CoAl3 (P63/mmc), neutral antisite Al on the Co sublattice (Al(Co)), 32-atom cell / optB88-vdW / D(E) averaged from about 0.4 eV below to about 0.4 eV above EF: 0.336 states/eV per atom
SnGe2Si4 (P1), Sb substituting for Ge (Sb(Ge)) (site 3 of 4), 1 in 8 / r2SCAN+rVV10 / D(E) averaged from about 0.4 eV below to about 0.4 eV above EF: 0.199 states/eV per atom